First-principles data

We ran GFN1-xTB (tight binding) on SiSn (space group R-3m) and found that its bulk modulus is 53 GPa. When Ga5InP6 (space group P3m1) is calculated with PBEsol, the computed band gap is 1.10 eV. We ran r²SCAN+D3(BJ) on germanium carbide (space group P63/mmc) (initial structure: P63/mmc) and found that its volume is 17.8 Å³ per atom. We ran PBE on VAl2 (space group P6/mmm) (remark: without LO-TO splitting) and found that its highest zone-center phonon is 397 cm⁻¹. When BaSrTa2O6 (space group Amm2) (+1.6% uniaxial strain along [100]) is calculated with PBE, the energy relative to the unstrained cell is 2.500 meV/atom and the uniaxial stress, positive in tension is 3.846 GPa. We ran GW (G0W0 from PBEsol) on AlBN2 (space group P3m1) (-2.4% biaxial strain in the (0001) plane) and found that its computed band gap is 5.21 eV. When Al4Te2SeS (space group P3m1) (-2% uniaxial strain along [1-100]) is calculated with HSE06@PBE, the computed band gap is 1.24 eV. We ran PBE+D3(BJ) on montroydite (mercury oxide) and found that its hole mass (harmonic mean over directions) is 1.264 m_e. When Cd4TeSSe2 (space group P3m1) (biaxial ε∥ = +1.5%, (0001) plane) is calculated with PBEsol, the volume is 29.0 Å³ per atom. We ran r2SCAN on W4Cr (space group R-3m) (biaxial ε∥ = -1%, (11-20) plane) and found that its density of states within about 0.2 eV of the Fermi level is 0.469 states/eV per atom, its energy relative to the unstrained cell is 5.352 meV/atom and its mean in-plane stress, positive in tension is -5.702 GPa. We ran PBEsol on Fe2Ni (space group P-3m1) ((10-10)-plane biaxial strain: +1.5%, cell clamped out of plane) (remark: doubtful) and found that its energy relative to the unstrained cell is 6.141 meV/atom. We ran r2SCAN on Th2CeO6 (space group Immm) ([001] axis strained uniaxially by -1.6%) and found that its lattice constant a is 3.958 Å, its lattice constant b is 5.562 Å, its lattice constant c is 11.58 Å, its density is 9.118 g/cm³, its mean distance to the nearest neighbour is 2.369 Å and its shortest distance from Ce to its first shell of neighbours is 2.354 Å.